DFT results

InBiTe<sub>2</sub> [R-3m, #166] | SCAN | cell volume per atom 33 Å³/atom
wolframite InTaO4 [P2/c] | DFT (LDA) | formation energy -2.7 eV per atom
CuAgIn2Se4 [I-4] | r2SCAN0 | cell volume per atom 26 Å³/atom
Cu<sub>3</sub>HfSeS<sub>3</sub> [R3m, #160] | DFT-PBEsol | cell volume per atom 21 Å³/atom